DFT results

When K2AgSb (space group Cmcm) is calculated with DFT-r2SCAN, the crystallographic density Dx is 3.74 g/cm^3, the energy above the convex hull of competing phases is -28 meV per atom and the cohesive energy of the solid is 2.29 eV atom⁻¹. We ran r2SCAN+rVV10 on HgZnAs4 (space group F222) and found that its crystallographic density Dx is 6.76 g/cm^3, its energy above the convex hull of competing phases is 60 meV per atom and its cohesive energy of the solid is 2.49 eV atom⁻¹. We ran DFT-r2SCAN on Zn2TiMoN4 (space group P6_3/mmc) and found that its crystallographic density Dx is 5.92 g/cm^3, its energy above the convex hull of competing phases is 207 meV per atom and its cohesive energy of the solid is 4.63 eV atom⁻¹. When Hf3N4 (space group Pnma) is calculated with DFT-r2SCAN, the crystallographic density Dx is 11.60 g/cm^3 and the cohesive energy of the solid is 7.34 eV atom⁻¹. When Hf3N4 (cubic (c-Hf3N4), I-43d) is measured, the density is 13.06 g/cm³. We ran DFT-r2SCAN on Be3In2O4 (space group P-42_1m) and found that its crystallographic density Dx is 4.93 g/cm^3, its energy above the convex hull of competing phases is 54 meV per atom, its cohesive energy of the solid is 5.34 eV atom⁻¹ and its density of states at the Fermi energy is 0.06 per eV per atom. When Ca2PdZrO6 (space group P4/mmm) is calculated with DFT-r2SCAN, the crystallographic density Dx is 5.19 g/cm^3, the energy above the convex hull of competing phases is 302 meV per atom, the cohesive energy of the solid is 5.44 eV atom⁻¹ and the density of states at the Fermi energy is 0.42 per eV per atom. We ran r2SCAN+rVV10 on Cu5InSe4 (space group P1) and found that its crystallographic density Dx is 6.35 g/cm^3, its energy above the convex hull of competing phases is 52 meV per atom and its cohesive energy of the solid is 3.67 eV atom⁻¹. We ran DFT-r2SCAN on Al2BN3 (space group Pm) and found that its crystallographic density Dx is 2.97 g/cm^3, its energy above the convex hull of competing phases is 267 meV per atom and its cohesive energy of the solid is 5.90 eV atom⁻¹. We ran r2SCAN+rVV10 on VAu5BeSb3 (space group Cm) and found that its crystallographic density Dx is 11.90 g/cm^3, its energy above the convex hull of competing phases is 52 meV per atom, its cohesive energy of the solid is 3.69 eV atom⁻¹ and its density of states at the Fermi energy is 0.33 per eV per atom. When Co2HfAl (space group Fm-3m) is calculated with DFT-r2SCAN, the crystallographic density Dx is 9.80 g/cm^3, the energy above the convex hull of competing phases is -79 meV per atom, the cohesive energy of the solid is 5.41 eV atom⁻¹ and the density of states at the Fermi energy is 0.23 per eV per atom. When Zn2InN (space group Pmc2_1) is calculated with DFT-r2SCAN, the crystallographic density Dx is 7.01 g/cm^3, the energy above the convex hull of competing phases is 50 meV per atom, the cohesive energy of the solid is 2.53 eV atom⁻¹ and the density of states at the Fermi energy is 0.15 per eV per atom. When Ti3Ru2Ir3Si2O20 (space group Cmm2) is calculated with r2SCAN+U, the crystallographic density Dx is 7.21 g/cm^3, the energy above the convex hull of competing phases is 61 meV per atom and the density of states at the Fermi energy is 0.14 per eV per atom. We ran DFT-r2SCAN on CuAl2Sn2P5 (space group C2) and found that its crystallographic density Dx is 3.90 g/cm^3, its energy above the convex hull of competing phases is 10 meV per atom and its cohesive energy of the solid is 3.81 eV atom⁻¹. When PtGaAl (space group R-3m) is calculated with DFT-r2SCAN, the crystallographic density Dx is 9.37 g/cm^3, the energy above the convex hull of competing phases is 14 meV per atom, the cohesive energy of the solid is 4.83 eV atom⁻¹ and the density of states at the Fermi energy is 0.36 per eV per atom. We ran r2SCAN+U on Cu3FeO6 (space group Ibca) and found that its crystallographic density Dx is 5.67 g/cm^3 and its energy above the convex hull of competing phases is 154 meV per atom. We ran r2SCAN+U on CuFeRu2O6 (space group C2/m) and found that its crystallographic density Dx is 6.18 g/cm^3, its energy above the convex hull of competing phases is 283 meV per atom and its density of states at the Fermi energy is 0.28 per eV per atom. When Mn3SiSe5 (space group P2_1/c) is calculated with r2SCAN+rVV10, the crystallographic density Dx is 4.73 g/cm^3, the energy above the convex hull of competing phases is 62 meV per atom and the cohesive energy of the solid is 3.92 eV atom⁻¹. When PtSi2O6 (space group P2_1/c) is calculated with DFT-r2SCAN, the crystallographic density Dx is 4.61 g/cm^3, the energy above the convex hull of competing phases is 72 meV per atom and the cohesive energy of the solid is 5.71 eV atom⁻¹. We ran DFT-r2SCAN on LaYIn4 (space group Imm2) and found that its crystallographic density Dx is 7.02 g/cm^3, its energy above the convex hull of competing phases is 25 meV per atom, its cohesive energy of the solid is 3.55 eV atom⁻¹ and its density of states at the Fermi energy is 0.54 per eV per atom. When YMoSe3 (space group C2/m) is calculated with DFT-r2SCAN, the crystallographic density Dx is 6.36 g/cm^3, the energy above the convex hull of competing phases is 97 meV per atom and the cohesive energy of the solid is 4.81 eV atom⁻¹. When CaNdNi6 (space group Pm) is calculated with DFT-r2SCAN, the crystallographic density Dx is 7.71 g/cm^3, the energy above the convex hull of competing phases is 4 meV per atom and the density of states at the Fermi energy is 0.66 per eV per atom. When Fe4Ga3Ge (space group Im-3m) is calculated with revTPSS, the crystallographic density Dx is 9.13 g/cm^3 and the density of states at the Fermi energy is 0.92 per eV per atom. We ran DFT-r2SCAN on Mn3FeB16 (space group P2/m) and found that its crystallographic density Dx is 4.55 g/cm^3, its energy above the convex hull of competing phases is 7 meV per atom, its cohesive energy of the solid is 5.87 eV atom⁻¹ and its density of states at the Fermi energy is 0.15 per eV per atom. We ran r2SCAN+rVV10 on GeTa2O7 (space group P42/mmc) and found that its crystallographic density Dx is 7.23 g/cm^3, its energy above the convex hull of competing phases is 230 meV per atom and its cohesive energy of the solid is 6.60 eV atom⁻¹. We ran r2SCAN+U on VAs2O6 (space group P-31m) and found that its crystallographic density Dx is 5.38 g/cm^3 and its energy above the convex hull of competing phases is 65 meV per atom. When SrScO (space group P2/m) is calculated with DFT-PBEsol, the crystallographic density Dx is 3.24 g/cm^3 and the density of states at the Fermi energy is 0.70 per eV per atom. When Ba3CaGeN4 (space group Pnna) is calculated with DFT-r2SCAN, the crystallographic density Dx is 5.31 g/cm^3, the energy above the convex hull of competing phases is 28 meV per atom and the cohesive energy of the solid is 4.22 eV atom⁻¹. We ran DFT-r2SCAN on Ge3SiO8 (space group P3_221) and found that its crystallographic density Dx is 3.88 g/cm^3, its energy above the convex hull of competing phases is 51 meV per atom and its cohesive energy of the solid is 5.32 eV atom⁻¹. When CsNdCdTe3 (space group Cmcm) is calculated with r2SCAN+rVV10, the crystallographic density Dx is 5.58 g/cm^3 and the energy above the convex hull of competing phases is -23 meV per atom. Measurements on it find a density of 5.596 g/cm³ (orthorhombic, calculated from X-ray cell). When SrTiF6 (space group I4/m) is calculated with DFT-r2SCAN, the crystallographic density Dx is 2.67 g/cm^3 and the cohesive energy of the solid is 5.38 eV atom⁻¹. When ScTiSbO6 (space group Pbcn) is calculated with r2SCAN+rVV10, the crystallographic density Dx is 5.16 g/cm^3 and the cohesive energy of the solid is 6.07 eV atom⁻¹. When La2NbO5 (space group Cm) is calculated with DFT-r2SCAN, the crystallographic density Dx is 5.91 g/cm^3, the energy above the convex hull of competing phases is 85 meV per atom and the cohesive energy of the solid is 6.95 eV atom⁻¹.